Formula, Symmetry, Method, Remark, Energy of formation [eV per atom]
Ba2CaSi6, R-3, HSE06, doubtful: it includes the strain energy of another functional's geometry, -0.36
tetragonal LaCoIn5, P4/mmm, HSE06, -, -0.27